Computed values

HSE06 predicts that WIrCoCu (F-43m, no. 216) (at 2 GPa) has a D(E) averaged from about 0.2 eV below to about 0.2 eV above EF of 0.425 states/eV per atom, a DOS spin polarization near EF of 70.26 % and a highest spin magnetic moment among all atomic sites of 1.693 μ_B. PBEsol predicts that Pt3Cu3Ga2 (Pmmm) (on the lattice of Ag3Cu3Ga2) has a D(E) averaged from about 0.2 eV below to about 0.2 eV above EF of 0.271 states/eV per atom, a G_VRH of 51.83 GPa, an E_Hill of 138.8 GPa, a Poisson's ratio (Voigt–Reuss–Hill average) of 0.339, a polycrystalline longitudinal sound velocity of 3.999 km s⁻¹ and a polycrystalline transverse sound velocity of 1.973 km s⁻¹. PBEsol gives RhNiCuAl (Pmmm, no. 47) a D(E) averaged from about 0.2 eV below to about 0.2 eV above EF of 0.419 states/eV per atom and an average Fermi velocity of 3.483 10⁵ m/s. r2SCAN predicts that La2Au4AgSn3 (P-4m2, no. 115) has a D(E) averaged from about 0.2 eV below to about 0.2 eV above EF of 0.475 states/eV per atom.